First-principles data

Task: estimate the r2SCAN+rVV10 result for the reaction Si-C + CH3OH → Si-OCH3 + H-C of one molecule with one Si-C bond in hydrogenated amorphous silicon carbide (SiC:H) with 42% H (modelled as Si40C44H60) (at one 1.89 Å bond picked for a low product, with the attacked Si bonded to 4 C, and the leaving C to 1 H and 3 Si at angles of 84°, 113° and 116° to the bond, in the product) (remark: the glass is a bond-switching model).
Answer: atoms-in-molecules (AIM) charge on the Si undergoing attack 2.90 e, Bader charge on the leaving C atom -1.36 e, Bader charge on the O atom of the molecule -1.41 e and Bader charge q(H) of the transferred atom 0.00 e

Q: What does r2SCAN+rVV10 give for the reaction Si-O + HBr → Si-Br + H-O of one molecule with one Si-O bond in a-Hf₂Si₂O₅N₂ (product structure, for one Si–O bond (1.61 Å, Si–O–Si angle 176°) chosen for a low-lying TS, with 3 O and 1 N around the attacked Si and 2 Si around the leaving O) (remark: a learned potential made the glass; other bonds change too; the attacked bond doesn't fully break)?
A: The atoms-in-molecules (AIM) charge on the Si undergoing attack is 3.13 e, the Bader charge on the leaving O atom is -1.54 e, the Bader charge on the Br atom of the molecule is -0.65 e and the Bader charge q(H) of the transferred atom is 0.66 e.

Task: estimate the r2SCAN+rVV10 result for the reaction Si-Si + CH3OH → Si-OCH3 + H-Si of one molecule with one Si-Si bond in a-Si:H supercell of composition H₁₂Si₁₀₈ (hydrogen atomic fraction 10%) (at one 2.29 Å bond picked as typical, with the attacked Si bonded to 2 H and 2 Si, and the leaving Si to 4 Si at angles of 101°, 103° and 132° to the bond, in the product) (remark: a learned potential made the glass; other bonds change too; the attacked bond doesn't fully break).
Answer: atoms-in-molecules (AIM) charge on the Si undergoing attack 2.13 e, Bader charge on the leaving Si atom 0.25 e, Bader charge on the O atom of the molecule -1.39 e and Bader charge q(H) of the transferred atom -0.76 e

Task: estimate the r2SCAN+rVV10 result for the reaction Si-H + HCl → Si-Cl + H2 of one molecule with one Si-H bond in hydrogenated silicon-rich silicon nitride (SRN, a-SiN:H, H atomic fraction 13%) represented by Si₅₂N₅₆H₁₆ (at one 1.48 Å bond picked for a low transition state, with the attacked Si bonded to 1 H and 3 N, and the leaving H to 1 Si, in the product) (remark: the glass is a bond-switching model).
Answer: atoms-in-molecules (AIM) charge on the Si undergoing attack 3.05 e and Bader charge on the Cl atom of the molecule -0.77 e

Q: What does r2SCAN+rVV10 give for the reaction Si-O + HBr → Si-Br + H-O of one molecule with one Si-O bond in organosilicate glass (SiCOH) with CH3/Si = 1/3 (Si₃₀C₁₀O₅₅H₃₀ model) (initial state with the molecule beside one typical 1.63 Å bond, which joins the target Si (neighbors: 3 O, 1 C) to the leaving O (neighbors: 2 Si, bond angle 144°)) (remark: the glass is a bond-switching model)?
A: The atoms-in-molecules (AIM) charge on the Si undergoing attack is 3.15 e, the Bader charge on the leaving O atom is -1.64 e, the Bader charge on the Br atom of the molecule is -0.14 e and the Bader charge q(H) of the transferred atom is 0.17 e.

Q: What does r2SCAN+rVV10 give for the reaction Si-O + HCl → Si-Cl + H-O of one molecule with one Si-O bond in BPSG with an atomic ratio B:P:Si = 3:2:14 (modeled as Si₂₈B₆P₄O₇₅) (one typical site, d(Si–O) = 1.61 Å, ∠Si–O–Si = 150°, attacked Si coordination 4 O, leaving O coordination 2 Si, molecule not yet present) (remark: the glass is a bond-switching model)?
A: The atoms-in-molecules (AIM) charge on the Si undergoing attack is 3.27 e and the Bader charge on the leaving O atom is -1.63 e.

Task: estimate the r2SCAN+rVV10 result for the reaction Si-O + H2 → Si-H + H-O of one molecule with one Si-O bond in densified non-crystalline SiO₂ (at the TS for cleavage of one typical Si–O bond (length 1.63 Å, Si–O–Si angle 131°, Si center bound to 4 O, departing O to 2 Si)) (remark: the glass is a bond-switching model; a higher saddle may lie on the way).
Answer: atoms-in-molecules (AIM) charge on the Si undergoing attack 3.21 e, Bader charge on the leaving O atom -1.55 e, Bader charge q of the attacking H from the incoming molecule -0.61 e and Bader charge q(H) of the transferred atom 0.59 e

Task: estimate the r2SCAN+rVV10 result for the reaction Si-CH3 + H2S → Si-SH + CH4 of one molecule with one Si-CH3 bond in OSG (SiCOH) with one methyl group per Si atom (modeled as Si₂₂C₂₂O₃₃H₆₆) (at one 1.84 Å bond picked as typical, with the attacked Si bonded to O at 1.63, O at 1.63, O at 1.63 and C at 1.84 Å, and the leaving C to 3 H and 1 Si at angles of 111°, 111° and 111° to the bond, with the molecule beside it, before it reacts) (remark: the glass is a bond-switching model).
Answer: atoms-in-molecules (AIM) charge on the Si undergoing attack 3.15 e, Bader charge on the leaving C atom -0.75 e, Bader charge on the S atom of the molecule 0.04 e and Bader charge q(H) of the transferred atom -0.04 e

Q: What does r2SCAN+rVV10 give for the reaction Si-O + H2 → Si-H + H-O of one molecule with one Si-O bond in amorphous Si₃₀B₈O₇₂ (borosilicate glass, 4 B : 15 Si) (reactant geometry with the molecule by one typical bond, r(Si–O) = 1.63 Å, θ(Si–O–Si) = 124°, CN(attacked Si) = 4 O, CN(leaving O) = 2 Si) (remark: the glass is a bond-switching model)?
A: The atoms-in-molecules (AIM) charge on the Si undergoing attack is 3.25 e, the Bader charge on the leaving O atom is -1.63 e, the Bader charge q of the attacking H from the incoming molecule is 0.00 e and the Bader charge q(H) of the transferred atom is 0.00 e.

Task: estimate the r2SCAN+rVV10 result for the reaction Si-O + H2S → Si-SH + H-O of one molecule with one Si-O bond in porous low-k organosilicate glass (SiCOH) with two methyl groups per three Si atoms (simulated as Si₂₇C₁₈O₄₅H₅₄) (in the transition state, for a 1.62 Å bond chosen as representative, where the Si under attack is bound to 3 O and 1 C and the departing O to 2 Si at 141° to the bond) (remark: the glass is a bond-switching model).
Answer: atoms-in-molecules (AIM) charge on the Si undergoing attack 3.00 e, Bader charge on the leaving O atom -1.54 e, Bader charge on the S atom of the molecule -0.54 e and Bader charge q(H) of the transferred atom 0.63 e

Q: What does r2SCAN+rVV10 give for the reaction Si-C + HBr → Si-Br + H-C of one molecule with one Si-C bond in amorphous SiOC (9 at.% C, no H, modeled as Si₄₂C₁₀O₆₄) (at one 1.88 Å bond picked for a low transition state, with the attacked Si bonded to 2 O and 2 C, and the leaving C to 4 Si at angles of 87°, 109° and 139° to the bond, before the molecule comes) (remark: the glass is a bond-switching model)?
A: The atoms-in-molecules (AIM) charge on the Si undergoing attack is 3.02 e and the Bader charge on the leaving C atom is -2.75 e.

Task: estimate the r2SCAN+rVV10 result for the reaction Si-O + H2 → Si-H + H-O of one molecule with one Si-O bond in amorphous Si₄₄O₆₆ (SiOₓ, x = 1.5) (at one 1.63 Å bond picked as typical, with the attacked Si bonded to 3 O and 1 Si, and the leaving O to 2 Si at an angle of 146° to the bond, with the molecule beside it, before it reacts) (remark: the glass is a bond-switching model).
Answer: atoms-in-molecules (AIM) charge on the Si undergoing attack 2.44 e, Bader charge on the leaving O atom -1.65 e, Bader charge q of the attacking H from the incoming molecule -0.01 e and Bader charge q(H) of the transferred atom 0.01 e